formula & space group & system & method & result & lab value \\
\hline
MgWRuOs & F4̄3m, no. 216 & (111) surface plane & r2SCAN & surface energy σ 3.02 J/m^2 & - \\
Al₂Ge₂O₇ & P1̄, no. 2 & (010) surface plane & r2SCAN & surface energy σ 1.24 J/m^2 & - \\
La₂Pt₆Si & P4mm, no. 99 & - & LDA & shear modulus 57 GPa; Young modulus 154 GPa & - \\
SnO₂ (tin dioxide) & Pbcn, no. 60 & - & G0W0@r²SCAN (with r²SCAN's spin-orbit coupling added) & computed direct QP gap (G₀W₀+SOC) 3.68 eV; smallest vertical gap minus band gap by single-shot GW including spin-orbit effects 0.04 eV & - \\
Ce16Cu2Zr3O40 & I4/m & - & r2SCAN & density ρ 6.94 g/cm^3; energy relative to the most stable decomposition products 50 meV per atom; E_coh 6.79 eV/atom & - \\
Ti₃Mo₂Tc₂ & Cmcm, no. 63 & - & r2SCAN & density ρ 8.32 g/cm^3; energy relative to the most stable decomposition products 56 meV per atom; E_coh 5.76 eV/atom; total density of states (TDOS) at E_F 0.92 per eV per atom & - \\
BaGeN₂ & I4̄2d, no. 122 & (101) surface plane & r²SCAN+rVV10 & surface energy σ 1.22 J/m^2 & - \\
Bi₃AsO₆ & P1̄, no. 2 & - & r2SCAN & total magnetic moment per atom 0.00 μB per atom & - \\
TiTa₆Fe₆ & R3̄m, no. 166 & (112̄6) surface plane & r2SCAN & surface energy σ 2.84 J/m^2 & - \\
MgTi2O4 & I41/a & - & r²SCAN+U & shear modulus 66 GPa; Young modulus 174 GPa & - \\
ScGa2Al & P-3m1 & (0001) surface, sites: 1 & RPA, on RPBE's structures & E_ads(H) from the RPA 0.01 eV; RPA adsorption energy of CO -0.68 eV; RPA relative adsorption energy E_ad(H) − E_ad(CO) 0.69 eV & - \\
Ga5Rh3GeO14 & R3 & - & r2SCAN & bulk modulus B_0 169 GPa & - \\
LiCrTe2 & R-3m & - & r²SCAN+rVV10 & density ρ 5.58 g/cm^3; energy relative to the most stable decomposition products 31 meV per atom; E_coh 3.31 eV/atom & - \\
KSi8As3 & C2/m & - & r2SCAN & total magnetic moment per atom 0.00 μB per atom & - \\
RbMgSiTe₃ & C2/m, no. 12 & (110) surface plane & r²SCAN+rVV10 & semi-local DFT ionization potential (IP) 4.95 eV; semilocal EA 2.71 eV & - \\
Mg3Zr4N7 & R3m & - & r2SCAN & bulk modulus B_0 186 GPa & - \\
ZnBe₂F₆ & C2/c, no. 15 & - & HSE06 & total magnetic moment per atom 0.00 μB per atom & - \\
HoWO₄Cl & P4/nmm, no. 129 & - & r2SCAN & formation energy -2.83 eV/atom & - \\
MgNi₂F₆ & P3̄1m, no. 162 & (112̄0) surface plane & r²SCAN+U+rVV10 & surface energy σ 0.99 J/m^2 & - \\
WFeIr2 & Cmcm & neutral Fe vacancy, Fe-rich & r2SCAN & formation energy E_f 2.37 eV & - \\
Zr3Sn & Pm-3m & (211) surface & r2SCAN & work function φ 3.75 eV & - \\
LiF (lithium fluoride) & Pnma, no. 62 & - & r2SCAN & density ρ 2.46 g/cm^3; energy relative to the most stable decomposition products 93 meV per atom; E_coh 4.31 eV/atom & LiF (Fm-3m): cohesive energy 854.33 kJ/mol, or 4.4273 eV per atom (standard enthalpy of atomisation at 298 K); LiF (NaCl type, Fm-3m): density 2.64 g/cm³ \\
WRe & P42/mmc & - & r2SCAN & density ρ 19.89 g/cm^3; E_coh 7.69 eV/atom; total density of states (TDOS) at E_F 0.844 per eV per atom & - \\
Y₅Bi₄Se & I4/m, no. 87 & - & r²SCAN+rVV10 & total magnetic moment per atom 0.00 μB per atom & - \\
K₂CdTe₂ & Ibam, no. 72 & - & r²SCAN+rVV10 & density ρ 3.96 g/cm^3; energy relative to the most stable decomposition products -25 meV per atom; E_coh 2.66 eV/atom & - \\
Ti₁₅O₁₄N₇ & R3, no. 146 & - & r2SCAN & total magnetic moment per atom 0.00 μB per atom & - \\
MoTeO₆ & Pc, no. 7 & point defect Cuᵢ & r2SCAN & ΔV on adding one Cu atom 15.6 Å³; change in total magnetic moment of the cell on adding one Cu atom 0.00 μB & - \\
Y2Si2O7 & C2/c & - & HSE06 & computed band gap 6.12 eV & - \\
SrTa₄O₁₁ & P6₃22, no. 182 & - & r²SCAN+U, scaled to measurement & Mn²⁺ emission energy (r2SCAN+U) 2.08 eV & - \\
Nb₃N & Pnma, no. 62 & (100) surface plane & r2SCAN & work function φ 3.61 eV & - \\
LaAuO & P4/nmm & - & G0W0@r²SCAN (with r²SCAN's spin-orbit coupling added) & computed direct QP gap (G₀W₀+SOC) 1.18 eV; smallest vertical gap minus band gap by single-shot GW including spin-orbit effects 0.54 eV & - \\
Al₂PI₂Cl & I4̄2d, no. 122 & - & r2SCAN & volume per atom 31.2 Å³/atom & - \\